{"formula": "clean Si(001)-(2×1) under +3.0% biaxial strain", "case": "reaction P (adatom) + Si (top layer) → P (top layer) + Si (adatom) (incorporation of an adatom), 2.51 nm² surface cell", "xc": "r2SCAN+rVV10", "remark": "a bare dimer is flat rather than buckled in some state; on this stretched face a flat dimer may be lower", "mean P–host bond length (P as an adatom) [Å]": 2.29}